Calculated properties

4H-silicon carbide, Li(Si), Wyckoff 2a site, 4-fold coordinated by C, mean neighbour distance 1.88 Å by HSE06 hybrid DFT (remark: a charge may not be stable) -> zero-phonon transition energy for electron capture by the q = -1 defect 1.64 eV, Franck–Condon relaxation energy on electron trapping by the -1 charge state 0.33 eV, average phonon energy for electron capture in charge state -1 68 meV, Huang–Rhys factor S (lower bound, electron capture, q = -1) 4.9, classical NMP barrier (e⁻ capture, initial charge state -1) 1.31 eV, luminescence band maximum for radiative capture of an electron by the defect with charge -1 1.31 eV
m-zirconium dioxide, Re(Zr) by DD-RSH-CAM -> ZPL for capture of a valence-band hole (initial charge state 0) 3.32 eV, Franck-Condon shift d_FC for capture of a hole by a center of charge 0 1.43 eV, average phonon energy for hole capture in charge state 0 63 meV, lower bound on the Huang–Rhys factor S for hole capture in charge state 0 22.7, classical barrier height E_b for nonradiative h⁺ capture at q = 0 0.63 eV, emission peak energy for radiative hole capture in charge state 0 1.89 eV